Simulation summary

Calculations on Ga3P2As (space group Cc) ((001)-plane biaxial strain: -1%) with GLLB-SC yield a hole effective mass (harmonic mean over directions) of 0.212 m₀.
Calculations on ZrTaSi4 (space group F222) (lattice parameters set to TiTaSi4 values) with DFT-PBEsol yield a density of states within about 0.2 eV of the Fermi energy of 0.201 states/eV per atom.